Computed values

Within PBEsol+D3(BJ), a neutral Ga vacancy (site 5 of 6) in InGa6As7 [Cm] (42-atom cell, from the pure elements) (remark: doubtful: it includes the strain energy of another functional's geometry) is found to have a formation energy of 3.40 eV.